Calculated properties

Pb2CdSeTe2 [Imm2], (010) surface, 12.4 Å film | PET-MAD-S 1.6 (machine-learned potential) | specific surface energy 0.1 J m⁻²
tetragonal La2Ir4AsP3 [P-4m2, #115], Ge_As, 1 in 4 | r2SCAN meta-GGA | a-axis length 4.214 Å | cell parameter along the c axis 9.781 Å | ⟨d⟩ from the doped site to its 4 NNs 2.422 Å | relative change in volume per atom -0.110 %